DFT results

InSbS2Se in P21/m by rSCAN (remark: doubtful: it includes the strain energy of another functional's geometry) => formation energy from the elements -0.41 eV per atom